KTlTiF6 (space group P3m1, trigonal); PBE (remark: doubtful); electron band mass 8.31 mₑ
Ti8C5 (space group R-3m), neutral C vacancy (site 2 of 3), 26-atom cell, Ti-rich; r2SCAN; ΔE_f -0.24 eV
ordered Hf0.5Ti0.5Cl4 (space group P2, monoclinic); PBE+D3(BJ) (remark: doubtful); electron band mass 4.97 mₑ
ZrSiC2 (space group P63mc, hexagonal); PBEsol; lattice constant a 3.283 Å; cell parameter along the c axis 11.22 Å; density 4.542 g/cm^3; mean NN distance 1.970 Å; separation of the closest pair of atoms 1.897 Å
Fe4TeSeO12 (space group Cmmm, orthorhombic); PBEsol; mean density of states in a window of roughly ±0.4 eV centred on E_F 0.492 states/eV per atom; electron spin polarization in an energy window around E_F -48.64 %; largest local spin magnetic moment μ_spin 1.128 μ_B; ΔE_mix vs. P42/mnm Fe2TeO6 and P42/mnm Fe2SeO6 0.474 meV atom⁻¹
CaZnBr4 (space group C2/m, monoclinic); PBE+D3(BJ); volume per atom 28.4 Å^3/atom
In3GaN4 (space group R3m), (11-20) surface, 3.4 Å film; HSE06; electron affinity 3.87 eV
RuRh (space group R-3m, rhombohedral); TPSS; mean density of states in a window of roughly ±0.4 eV centred on E_F 1.138 states/eV per atom